First-principles data

Compound & Space group & System & Theory & Remark & Result \\
\hline
surface-bound CH$_{2}$NC on silicon-terminated CoSi$_{2}$(111) & - & - & r²SCAN+rVV10//rev-vdW-DF2 & the same calculation in rev-vdW-DF2 missed its lab check & formation energy referenced to gas-phase CH$_{4}$, NH$_{3}$ and H$_{2}$ 3.79 eV \\
amorphous In-Ga-Zn oxide (In:Ga:Zn = 2:1:1) & - & In atom (bonded to 7 O; 3.64 Å from the defect) at an O vacancy holding two H (charge 0; as two H on metals; the missing O was bonded to 3 In and 1 Zn; nearest metals In at 2.0 Å, In at 2.2 Å, In at 2.3 Å, Zn at 3.1 Å and Ga at 3.6 Å) & HSE06 on r²SCAN geometries & such values missed their lab check, which had only other elements; a learned potential made the glass & C_Q(¹¹⁵In) -105 MHz \\
Ag in place of one Al atom 5.4 Å below the Al-terminated Al3Ti(110) surface & - & - & rev-vdW-DF2 & this method missed its lab check on pure metals & E$_{sub}$ (Ag replacing Al, solid Ag and Al as references) 0.97 eV \\
gaseous Mn(hfac)2 & - & hfac: hexafluoroacetylacetonato & r²SCAN-D4//PBE0-D3(BJ) & - & energy of the quartet relative to the sextet 18.2 kJ/mol \\
bare GaN(10-10) & - & surface Ga atom (bonded to 3 N, and to S of the adsorbate; 0.1 Å above the adsorbate-free surface's top heavy atom) beside reacted H2S (split into SH (on Ga) and H (on N)), coverage 1.01 per nm² & HSE06 ΔSCF on r²SCAN+rVV10 geometries & its lab check passed, but had no case like this; its calibration, in a metal, may not carry over; other products may be lower & Ga 2p3/2 XPS peak position on a binding-energy scale zeroed at the adsorbate-free surface's vacuum level and calibrated with one measured line 1121.95 eV \\
free-standing ($\bar{1}$11) slab of monoclinic (P21/c) Hf$_{0.5}$Zr$_{0.5}$O$_{2}$ with 6 cation layers & - & Hf and Zr in alternate planes, bare, doped with 2 La for Hf and 1 O vacancy per 44 Å² cell, dopants in the second cation layer & r²SCAN+rVV10 & not checked against measurements; includes a move of the O vacancy to the surface & solution energy (hexagonal La$_{2}$O$_{3}$ consumed, monoclinic HfO$_{2}$ formed) 0.634 eV per La; doping-induced shift of the dopant-side vacuum level relative to the far-side vacuum level -0.03 eV \\
gaseous Ru(CO)2(PF3) & - & name: dicarbonyl(trifluorophosphine)ruthenium & binary-encounter-Bethe (BEB) theory on Hartree-Fock orbitals with an ωB97M-V threshold & not checked against measurements; Hartree-Fock's electronic state may differ from DFT's & rate coefficient for ionization by electron impact (Maxwell–Boltzmann distribution, k_BT_e = 2 eV) 5.3e-16 m³/s; rate coefficient for ionization by electron impact (Maxwell–Boltzmann distribution, k_BT_e = 3 eV) 3.3e-15 m³/s; rate coefficient for ionization by electron impact (Maxwell–Boltzmann distribution, k_BT_e = 5 eV) 1.8e-14 m³/s; rate coefficient for ionization by electron impact (Maxwell–Boltzmann distribution, k_BT_e = 10 eV) 9.2e-14 m³/s \\
MgPt5As & P4/mmm & r2SCAN structure & DFT-HSE06 & - & ⟨v$_{F}$⟩ 7.59 ×10⁵ m/s \\